r2SCAN+rVV10 run on NaCd₂AlSe₃S in Cm (remark: doubtful) finished: hole mass (harmonic mean over directions) = 0.710 m_e